Computed values

SiMe3Cl adsorbed on bare TiN(111), ending in Ti, non-dissociative adsorption, θ = 1.08 nm⁻²; vdW-DF2 (remark: the same calculation in r2SCAN+rVV10 missed its lab check; at best metastable, as a reacted form is lower in r2SCAN+rVV10); adsorption energy (negative if bound): -0.60 eV
CF4 adsorbed on α-cristobalite SiO2(101) with 4.9 single silanols per nm², coverage 0.61 per nm², intact; ωB97M-V//r2SCAN+rVV10 (remark: the same calculation in r2SCAN+rVV10 missed its lab check); adsorption energy (negative if bound): -0.23 eV
Pt(MeCp)Me3 adsorbed on amorphous Al2O3 with 7.2 OH per nm², coverage 0.90 per nm², intact; HSE06-D3//r2SCAN+rVV10 (remark: not checked against measurements; one small patch, and a learned potential made the glass; the surface is metastable, as it has a lower form); adsorption energy (negative if bound): -1.09 eV
WCl₆ on clean NiSi(010) (Pnma setting, b the shortest axis), non-dissociative adsorption, θ = 0.89 nm⁻²; rev-vdW-DF2 (remark: not checked against measurements; may include a relaxation of the slab itself; the thin slab distorts; the surface is metastable, as it has a lower form; at best metastable, as a reacted form is lower in r2SCAN+rVV10); adsorption energy (negative if bound): -2.82 eV